formula & symmetry & method & enthalpy of formation [eV per atom] \\
\hline
Nb$_2$TaSi$_2$ & P4/mbm & r²SCAN & -0.7 \\